First-principles data

r2SCAN+rVV10 predicts that TlCuSe (space group P4/nmm, #129) has an average volume per atom of 22.3 A^3/atom.